Calculated properties

HSE06-D3(BJ)//r²SCAN+rVV10 with a ωB97M-V cluster correction predicts that the reaction GeH3SiH3(g) → GeH2SiH3* + H* (dissociative adsorption) at the two atoms of one dimer (bare Ge and bare Ge) on otherwise H-passivated Ge(001)-2×1 surface (2.56 nm² cell) (remark: not checked against measurements) has an adsorption energy of the reactant before it reacts (negative values mean binding) of -0.66 eV and an energy of reaction, from isolated reactants to product of -2.16 eV.

RPBE//r²SCAN+rVV10 predicts that the etch step (*GeCl)(*Si)2SiCl + H(g) → Si-H-Si, with the radical bridging the two atoms whose bond has parted (H• breaking the Si-Si back bond) on Si0.5Ge0.5(100)-(2×1) surface, each dimer atom capped by one Cl (at a site where one Si atom starts bonded to Cl at 2.05, Si at 2.35, Si at 2.36, Ge at 2.47 Å, 1.22 nm² cell) (remark: not checked against measurements; one random arrangement of the alloy) has a ΔE_ads before reaction (negative if bound) of 0.10 eV.

HSE06-D3(BJ)//r²SCAN+rVV10 gives the etch step (*N)2(*NH)SiF + COF2(g) → (*N)2SiF2 + *NH(COF) (COF2 breaking the Si-N back bond (to *NH)) on F/NH-terminated β-Si3N4(0001) (6.0 F/nm², 6.0 NH/nm²) (1.50 nm² cell) (remark: not checked against measurements) a ΔE_ads prior to reaction (< 0 when bound) of -0.30 eV, a ΔE_rxn from isolated reactants to product of 1.74 eV and an energy of reaction from isolated reactants to product at the most favorable site sampled of 0.87 eV.

rev-vdW-DF2//r²SCAN+rVV10 gives the reaction Zr-O-H* + Zr(NMe2)4 → Zr-O-Zr(NMe2)3* + HNMe2 (next cycle's ligand exchange; following O-H* + ZrCl4 → O-ZrCl3* + HCl and then O-ZrCl3* + H2O → O-ZrCl2(OH)* + HCl and then O-ZrCl2(OH)* + H2O → O-ZrCl(OH)2* + HCl and then O-ZrCl(OH)2* + H2O → O-Zr(OH)3* + HCl; the grafted Zr is bonded to one O and one OH of the surface) on α-cristobalite SiO2(101) surface with 4.9 single silanol groups/nm² (1.63 nm² cell) (remark: not checked against measurements) a ΔE_ads of the pre-reaction complex (negative when bound) of -1.84 eV, a net energy change from isolated reactants to isolated products of -1.44 eV, an overall reaction energy at the most favourable site found (isolated reactants → isolated products) of -1.64 eV, a pre-desorption reaction energy E_rxn (vs. separated reactants) of -2.72 eV and an energy change on desorption of the product molecule (adsorbed → gas) of 1.28 eV.

RPBE//r²SCAN+rVV10 gives the reaction GeH3SiH3(g) + H* → GeH3* + SiH4(g) (exchange with a surface group; the molecule's Ge atom gives one of its own H atoms to the leaving group, and takes the surface's) at a surface Si atom on Si(111):H (1.15 nm² cell) (remark: not checked against measurements) a ΔE_ads of the pre-reaction complex (negative when bound) of 0.12 eV, a net energy change from isolated reactants to isolated products of -0.05 eV, a pre-desorption reaction energy E_rxn (vs. separated reactants) of 0.04 eV and an energy change on desorption of the product molecule (adsorbed → gas) of -0.09 eV.

rev-vdW-DF2//r²SCAN+rVV10 gives the reaction GaCl3(g) → GaCl2* + Cl* (dissociative adsorption; GaCl2 goes to the As atom and Cl to the In atom) at two bonded surface atoms (bare In and bare As) on unpassivated clean InAs(110) surface (1.57 nm² cell) (remark: not checked against measurements) an adsorption energy of the reactant before it reacts (negative values mean binding) of -2.03 eV and an energy of reaction, from isolated reactants to product of -1.58 eV.

HSE06-D3(BJ)//r²SCAN+rVV10 gives the etch step *Ga + *AsH2 + HF(g) → *Ga-F + AsH3(g) (HF turning AsH2 into AsH3; once the site has reacted with 2 HF) on bare GaAs(110) (1.35 nm² cell) (remark: not checked against measurements) a ΔE_ads prior to reaction (< 0 when bound) of -0.38 eV, a net energy change from isolated reactants to isolated products of 0.56 eV, a ΔE_rxn (separated reactants → separated products, best site found) of 0.11 eV and an energy change on forming the adsorbed products from the separated reactants of -0.68 eV.

RPBE//r²SCAN+rVV10 predicts that the etch step (*N)(*O)2SiF + HF(g) → (*N)(*O)SiF2 + *OH (HF breaking the Si-O back bond, with a neighbouring group of the surface as the proton's relay) on a-Si2N2O (1.7 NH2 nm⁻², 3.4 OH nm⁻², 3.4 NH nm⁻²) (at the Si that starts bonded to F at 1.59, O at 1.62, O at 1.62 and N at 1.70 Å, whose 1.62 Å bond breaks, 1.18 nm² cell) (remark: not checked against measurements; one patch of a glass that a learned potential made; one site of one small amorphous model; the surface is metastable, as it has a lower form) has a ΔE_ads prior to reaction (< 0 when bound) of -0.48 eV and an energy of reaction from isolated reactants to product at the most favorable site sampled of -0.04 eV.

r²SCAN+rVV10 gives the etch step (*C)3CH + HF(g) → (*C)2CHF + *CH (HF breaking the C-C back bond) on diamond(111) bearing one H atom on each of its top C atoms (0.88 nm² cell) (remark: not checked against measurements) a ΔE_ads prior to reaction (< 0 when bound) of -0.13 eV and a ΔE_rxn from isolated reactants to product of 5.00 eV.

HSE06-D3(BJ)//r²SCAN+rVV10 gives the reaction CH3(g) + H* → CH4(g) (abstraction by a radical) at a surface N adatom on H-covered InN(0001)-(2×2) surface with N adatoms (1.30 nm² cell) (remark: not checked against measurements; an electron probably moves on adsorption; the surface has already gained unpaired spins) an adsorption energy of the reactant before it reacts (negative values mean binding) of -0.98 eV.

ωB97M-V//r²SCAN+rVV10 predicts that the ligand transfer F* + CF3COOH → CF3COO* + HF, which hands CF3COO to a top Hf atom (originally bonded to 5 F and 3 O) on fluorinated (-111) surface of monoclinic HfO2 with 18.3 F atoms per nm² (1.31 nm² cell) (remark: not checked against measurements; the starting site has a lower form; the surface is metastable, as it has a lower form) has a ΔE_ads before reaction (negative if bound) of -1.21 eV.

r²SCAN+rVV10 gives the reaction O-H* + B(OiPr)3 → O-B(OiPr)2* + iPrOH (first ligand exchange) on hydroxylated α-Al2O3(0001), with 15.3 bridging OH per nm² (1.37 nm² cell) (remark: not checked against measurements) a ΔE_ads of the pre-reaction complex (negative when bound) of -0.98 eV, a net energy change from isolated reactants to isolated products of -0.15 eV, an overall reaction energy at the most favourable site found (isolated reactants → isolated products) of -0.29 eV, a pre-desorption reaction energy E_rxn (vs. separated reactants) of -0.87 eV and an energy change on desorption of the product molecule (adsorbed → gas) of 0.73 eV.

HSE06-D3(BJ)//r²SCAN+rVV10 predicts that the ligand transfer F* + AlCl(CH3)2 → Cl* + AlF(CH3)2, which hands Cl to a top Zr atom (originally bonded to 6 F) on (-111) surface of β-ZrF4 (1.80 nm² cell) (remark: not checked against measurements) has a ΔE_ads before reaction (negative if bound) of -1.33 eV, an energy of reaction between the separated reactants and the separated products of 0.05 eV, an energy of the adsorbed product state with respect to the separated reactants of -1.35 eV and an energy of the desorbed gaseous product relative to its adsorbed state of 1.39 eV.

rev-vdW-DF2//r²SCAN+rVV10 predicts that the reaction H2(g) + Cl* → H* + HCl(g) (exchange with a surface group; the molecule's H atom bonds to the surface group's Cl atom, and the rest of the molecule stays on the surface) at a surface Ga atom on otherwise adsorbate-free GaN(10-10) surface (a neighbouring N bears H, 1.32 nm² cell) (remark: not checked against measurements) has an adsorption energy of the reactant before it reacts (negative values mean binding) of -0.13 eV and an E(separated products) − E(separated reactants) of 1.14 eV.

r²SCAN+rVV10 predicts that the ligand transfer F* + Hhfac → hfac* + HF, which hands hfac to the added Ga atom (originally bonded to 6 F) on GaF3(01-12) + 1 GaF3 unit (2.01 nm² cell) (remark: not checked against measurements) has a ΔE_ads before reaction (negative if bound) of -1.19 eV and an energy change of reaction at infinite separation of reactants and products, using the lowest-energy form of the surface found of -0.55 eV.

rev-vdW-DF2//r²SCAN+rVV10 predicts that the ligand transfer F* + Si(CH3)3(OCH3) → OCH3* + SiF(CH3)3, which hands OCH3 to a top Li atom (originally bonded to 5 F) on (100) surface of LiF (1.18 nm² cell) (remark: not checked against measurements) has a ΔE_ads before reaction (negative if bound) of -0.44 eV and an energy change of reaction at infinite separation of reactants and products, using the lowest-energy form of the surface found of 0.51 eV.